Formula; Case; Method; Remark; Film thickness from the topmost atom of the uncoated substrate to the topmost atom of the monolayer, ignoring hydrogen [Å]
bare (1̄11) surface of the monoclinic polymorph of ZrO₂; ordered monolayer of the phosphonic acid C11H25O4P (R-PO(OH)2 → RPO3H* + H*, R = 11-hydroxyundecyl, H* on a surface anion), 2.25 molecules per nm², 1 per cell; rev-vdW-DF2; "this kind of calculation missed its lab check; protons moved, so the layer isn't quite the equation's product"; 8.2